{"formula": "monoclinic ordered Hf0.75Ti0.25S2", "sg": "C2/m", "xc": "PBEsol", "incompressibility [GPa]": 68}
{"formula": "RbHgGaF6", "sg": "P312", "xc": "SevenNet-0 (machine-learned potential)", "volume [Å3/atom]": 19}
{"formula": "tetragonal Rb2CsNbO4", "sg": "I-42m", "xc": "PBEsol", "lowest zone-center optical phonon frequency (negative if imaginary) [cm^-1]": 49.92, "average electronic part of the relative permittivity": 2.772, "zero-frequency electronic refractive index (directional average)": 1.665, "double refraction (n_e − n_o)": -0.036}
{"formula": "BaPtGaSn2", "sg": "I4mm", "xc": "optB86b-vdW", "ΔH_f [eV/atom]": -0.7}
{"formula": "cubic FeTaF6", "sg": "Fm-3m", "case": "-1% uniaxial strain along [001]", "xc": "TM", "DOS near E_F (about ±0.2 eV) [states/eV per atom]": 0.354, "spin polarization ratio near the Fermi energy [%]": -100, "largest local spin magnetic moment μ_spin [Bohr magnetons]": 3.455}
{"formula": "RuPtO4", "sg": "Cmmm", "case": "+2.4% biaxial strain in the (001) plane, other dimensions held", "xc": "HISS", "E_strain [meV per atom]": 23.61, "mean in-plane stress (negative in compression) [GPa]": 14.44}
{"formula": "LiHTe", "sg": "Ama2", "xc": "LDA", "lowest zone-center optical phonon frequency (negative if imaginary) [cm^-1]": 53.87, "average electronic part of the relative permittivity": 4.545, "zero-frequency electronic refractive index (directional average)": 2.132}
{"formula": "tetragonal barium zirconate", "sg": "I4/mcm", "case": "+3% shear strain between [110] and [001]", "xc": "HLE17", "computed minimum direct energy gap [eV]": 3.525, "experimental value": "unstrained BaZrO3 (cubic perovskite, Pm-3m): smallest direct gap = 5.3 eV (Γ-Γ)"}
{"formula": "TaZrCrMo3", "sg": "R3m", "xc": "PET-OMat-S (machine-learned potential)", "ΔH_f [eV/atom]": 0.0}
{"formula": "orthorhombic Hf2ZrTiO8", "sg": "Cmm2", "xc": "r2SCAN", "remark": "without LO-TO splitting", "highest phonon wavenumber at q = 0 (without LO–TO splitting) [cm^-1]": 801}
{"formula": "cubic BaSrAgBi", "sg": "F-43m", "xc": "r2SCAN", "remark": "doubtful: the gap is so narrow that the bands may be inverted", "hole conductivity effective mass (directional harmonic mean) [m0]": 0.186}
{"formula": "orthorhombic AgAuIn2", "sg": "Amm2", "case": "on the lattice of AgZnIn2", "xc": "PBEsol", "DOS near E_F (about ±0.2 eV) [states/eV per atom]": 0.336, "unscreened plasma energy averaged over polarisation directions [eV]": 8.042, "mean ρ_0 × λ over crystal directions [10⁻¹⁶ Ω m²]": 9.416}
{"formula": "InAl2NAs2", "sg": "P3m1", "xc": "PET-OMat-S (machine-learned potential)", "remark": "without LO-TO splitting", "highest phonon wavenumber at q = 0 (without LO–TO splitting) [cm^-1]": 665}
{"formula": "orthorhombic Sc2Se2Te", "sg": "Immm", "xc": "HSE06", "computed energy gap [eV]": 1.5}
{"formula": "rhombohedral fluorine", "sg": "R-3m", "xc": "r2SCAN+D3(BJ)", "remark": "doubtful", "lattice parameter along the a axis [Å]": 3.079, "c-axis length [Å]": 10.52, "crystal density [g/cc]": 2.190, "average nearest-neighbor distance [Å]": 1.399, "shortest center-to-vertex distance in the F coordination polyhedron [Å]": 1.399, "distance from fluorine to the furthest atom in its first coordination sphere [Å]": 1.399, "experimental value": "F2 (solid): density = 1.9 g/cm³"}
{"formula": "rhombohedral Cd3Hg2S4Se", "sg": "R3m", "xc": "MACE-MPA-0 (machine-learned potential)", "lowest zone-center optical phonon frequency (negative if imaginary) [cm^-1]": 21.30}